Crystal & Symmetry & Functional & Remark & Energy relative to the Pa-3 structure [meV/atom] \\
\hline
CO$_{2}$ & Pbcn & HSE06+D3 & - & 10.97 \\
fluorite-type SiO2 & Fm-3m & LDA & doubtful: it includes the strain energy of another functional's geometry & 748.4 \\